Calculated properties

diffusion of the W self-interstitial along the (211) twin boundary in C11b WSi2 by DFT-r2SCAN (remark: not checked against measurements; the defect's lowest form includes an antisite, and might come apart; a path might leave an antisite behind; may depend on the cell's width) -> migration barrier (along [1-20]) 2.69 eV, migration barrier (along [21-5]) 2.69 eV, migration barrier in the easiest direction minus the bulk's 1.04 eV, migration barrier in the easiest direction minus the bulk's, plus the segregation energy -4.90 eV
Ta₂Si (I4/mcm, tetragonal), Taᵢ by DFT-PBEsol (remark: the same calculation in r2SCAN missed its lab check on diffusion in compounds; its lowest form is Ta on Si's site plus Si interstitial) -> migration barrier (in the basal plane) 1.35 eV, activation energy of diffusion, formation plus migration (in the basal plane, stoichiometric crystal at 300 °C) 8.47 eV, migration barrier counted from the lowest metastable state on its path (in the basal plane) 0.70 eV, migration barrier (along c) 1.30 eV, activation energy of diffusion, formation plus migration (along c, stoichiometric crystal at 300 °C) 8.42 eV, migration barrier counted from the lowest metastable state on its path (along c) 0.65 eV
monoclinic ZrO₂ (P2₁/c, monoclinic), migration of the Hf interstitial, path: the lowest for long-range travel along one line, charge +4 by DFT-PBEsol (remark: not checked against measurements) -> migration barrier 2.08 eV
monoclinic HfO2 (P21/c), K migration by the interstitial mechanism, path: the lowest for long-range travel along one line, charge +1 by DFT-HSE06 (remark: not checked against measurements) -> migration barrier 2.24 eV
single Si adatom on R3̄m CaSi₂(101̄1) with mixed Ca/Si termination, ideal cut, lowest-energy termination by RPBE (remark: the same calculation in r2SCAN missed its lab check on pure metals' adatoms; uses lower magnetic states in which it wasn't relaxed; this ideal face wouldn't be stable in equilibrium) -> migration barrier (along [010]) 1.26 eV
Al₃Zr (I4/mmm, tetragonal), Zr_Al–V_Al defect complex, D023 structure by RPBE (remark: the same calculation in r2SCAN missed its lab check on diffusion in compounds) -> migration barrier (in the basal plane) 1.17 eV, activation energy of diffusion, formation plus migration (in the basal plane, stoichiometric crystal at 300 °C) 3.87 eV, migration barrier counted from the lowest metastable state on its path (in the basal plane) 1.10 eV
Nb₂N (P3̄1m, trigonal), migration of the Co interstitial by DFT-r2SCAN (remark: not checked against measurements; a lower path may be missing) -> migration barrier (within the (001) plane) 1.36 eV, upper bound on the migration barrier (in all three dimensions) 2.17 eV, solution energy at the highest saddle (against bulk Co) 4.87 eV
diffusion of the interstitial C in bulk CsCl-type NiAl by DFT-PBEsol (remark: not checked against measurements) -> migration barrier 0.42 eV
W2C (P-31m), Cu migration by the vacancy mechanism, on W's site, paired with a vacancy of W by PBEsol on r²SCAN geometries (remark: not checked against measurements; activation energies built on it missed their lab check) -> migration barrier (along [001]) 2.78 eV, upper bound on the migration barrier (in all three dimensions) 3.06 eV, top of the highest hop in which the guest moves (above the lowest guest-vacancy pair) 2.70 eV
W (Im3̄m, cubic), V_{W}, in a larger cell of 250 sites by DFT-PBEsol (remark: the same calculation in r2SCAN missed its lab check on diffusion in compounds, but not in pure metals) -> migration barrier 1.75 eV
TaC (Fm-3m), Ru migration by the vacancy mechanism, on C's site, paired with a vacancy of C by RPBE on r²SCAN geometries (remark: not checked against measurements; activation energies built on it missed their lab check) -> migration barrier (in all three dimensions) 2.54 eV, top of the highest hop in which the guest moves (above the lowest guest-vacancy pair) 1.33 eV
cubic Sc₂O₃, vacancy-assisted diffusion of substitutional Cl on O sites, path: the lowest for long-range travel, charge +3 by DFT-PBEsol (remark: not checked against measurements) -> migration barrier 1.95 eV
Ta adatom on the Al-terminated D0_22-Al₃Ta(001) surface, ideal cut, lowest-energy termination by RPBE (remark: the same calculation in r2SCAN missed its lab check on pure metals' adatoms; its lowest form is Ta on Al's site plus Al adatom; uses lower magnetic states in which it wasn't relaxed; this ideal face wouldn't be stable in equilibrium) -> migration barrier 2.83 eV, activation energy of diffusion, formation plus migration (stoichiometric crystal at 300 °C) 3.71 eV, saddle-point energy relative to the unreconstructed defect 1.00 eV
TiN (Fm3̄m, cubic), migration of the Ru interstitial by optB86b-vdW on r²SCAN geometries (remark: not checked against measurements) -> migration barrier (in all three dimensions) 0.67 eV, solution energy at the highest saddle (against bulk Ru) 10.13 eV
V2N (P-31m), Ru migration by the interstitial mechanism by RPBE on r²SCAN geometries (remark: not checked against measurements) -> migration barrier (within the (001) plane) 2.00 eV, migration barrier (in all three dimensions) 2.59 eV, solution energy at the highest saddle (against bulk Ru) 6.59 eV
Y adatom on Al/Y-terminated C15 Al2Y(110), ideal cut, lowest-energy termination by DFT-PBEsol (remark: the same calculation in r2SCAN missed its lab check on pure metals' adatoms; its lowest form is Y on Al's site plus Al adatom; this ideal face wouldn't be stable in equilibrium) -> migration barrier (along [-110]) 1.67 eV, activation energy of diffusion, formation plus migration (along [-110], stoichiometric crystal at 300 °C) 2.15 eV, migration barrier counted from the lowest metastable state on its path (along [-110]) 1.37 eV